r²SCAN+rVV10 predicts that a zinc substitutional on iron in LaFeSi (P4/nmm) (1 in 8) has a substitution energy of 0.09 eV.

PBEsol predicts that a vanadium substitutional on tantalum in TaSiC2 (P63mc) (1 in 8) (remark: doubtful: it includes the strain energy of another functional's geometry) has a substitution energy of -0.01 eV.

r²SCAN+rVV10 gives Ge substituting for Ga in In2GaTe2Se (P3m1) (1 in 4) (remark: doubtful: it includes the strain energy of another functional's geometry) a substitution energy of 0.50 eV.

revPBE+D3(BJ) gives Hg substituting for Tl in Li3TlTe3 (Pm-3m) (1 in 4) (remark: doubtful: it includes the strain energy of another functional's geometry) a substitution energy of 0.09 eV.

RPBE gives a cadmium substitutional on gold in rubidium auride (Pm-3m) (1 in 16) (remark: doubtful: it includes the strain energy of another functional's geometry) a substitution energy of 0.41 eV.

PBEsol gives an oxygen substitutional on nitrogen (next to 3 Si) in ordered Ge1.5Si1.5N4 (R3) (1 in 16) a substitution energy of 0.49 eV.

r2SCAN gives a bismuth substitutional on lead in a sheet of PbFI (under +1.5% of biaxial strain in its plane, 1 in 8) (remark: doubtful: it includes the strain energy of another functional's geometry) a substitution energy of 1.83 eV.

r2SCAN predicts that Al substituting for Ge in A15 Nb3Ge (Pm-3n) (1 in 8) has a substitution energy of 0.41 eV.